First-principles data

La2IrTe (R-3m) by HSE03 => volume 30.2 Å³ per atom
Ta2NbC2Si (I4mm) by MACE-MPA-0 (machine-learned potential) (remark: without LO-TO splitting) => top optical phonon 584 cm⁻¹
Mn2Ge (P63/mmc), biaxially strained by -1% in the (0001) plane by OFR2 => net moment 1.44 μB per atom
Sr2Mg3O5 (Immm), +1.6% axial strain in the [001] direction by r2SCAN+D3(BJ)-ATM => mean electronic relative permittivity 3.438, long-wavelength refractive index (mean over directions) 1.854
Hg3ZnS2Te2 (Pmm2), biaxially strained by -1.2% in the (001) plane by r²SCAN => volume 28.5 Å³ per atom
InGaV2O8 (C2/m) by r2SCAN+D3(BJ)-ATM (remark: doubtful) => hole mass (harmonic mean over directions) 1.898 m_e
MnP-type tungsten monophosphide (Pnma), -1% axial strain in the [100] direction by HSE => density of states within about 0.2 eV of the Fermi level 0.293 states/eV per atom
MgHgS2 (Pmc21) by SCAN+rVV10 => volume 23.8 Å³ per atom
CsRbAu2F8 (Imm2) by SevenNet-0 (machine-learned potential) => volume 19.7 Å³ per atom
pyrite-type platinum dibismuthide (Pa-3) by HSE => theoretical band gap 0.00 eV [lab value: band gap 0 eV (β, a metal, no gap)]
LaYCu2O4 (P-3m1) by r2SCAN+D3(BJ) => energy of formation -2.51 eV per atom
BiF3 (Cmcm) by GW (G0W0 from HSE06) => theoretical smallest direct gap 7.658 eV
FeCo2Rh (I-4m2), 4 GPa by rev-vdW-DF2 => volume 11.4 Å³ per atom
AlB2-type calcium disilicide by HSE => lowest optical phonon at the zone centre (negative if imaginary) -78.03 cm⁻¹
Rb2InBiI6 (R3), at 2 GPa by r²SCAN (remark: doubtful) => theoretical band gap 0.94 eV
CaBi2ZrO6 (R-3) by HSE (remark: doubtful: it includes the strain energy of another functional's geometry) => energy of formation -2.25 eV per atom
Cu2CrBr6 (R-3) by rVV10 => energy of formation -0.75 eV per atom
Zr2WN3 (Immm) by AM05 (remark: doubtful: it includes the strain energy of another functional's geometry) => energy of formation -1.21 eV per atom
wurtzite-derived Zn2PN3 by r²SCAN => volume 10.4 Å³ per atom
Sc4SiSe3 (I4/mmm), +2% axial strain in the [100] direction by HSE => volume 20.5 Å³ per atom
TaNbAu (P4/nmm), lattice parameters set to TaNbPd values by r²SCAN => density of states within about 0.2 eV of the Fermi level 0.633 states/eV per atom, Drude plasma energy (mean over directions) 4.919 eV, Drude plasma energy (in the basal plane) 5.106 eV, Drude plasma energy (along c) 4.522 eV, resistivity times mean free path, ρλ (mean over directions) 10.85 10⁻¹⁶ Ω m², resistivity times mean free path, ρλ (in the basal plane) 9.959 10⁻¹⁶ Ω m²
fluorite-type AuIn2, +1% (110) biaxial strain, out-of-plane dimension fixed by GGA-PBEsol (remark: without LO-TO splitting) => top optical phonon 115 cm⁻¹
RbCs2P (Fm-3m) by TASK => mean electron mass 0.51 electron masses
Li3Al (Fm-3m) by GGA-PBEsol => density 1.199 g/cm³, mean distance to the nearest neighbour 2.780 Å, lattice constant a 6.421 Å, mean distance from the Li site to its 8 nearest neighbours 2.780 Å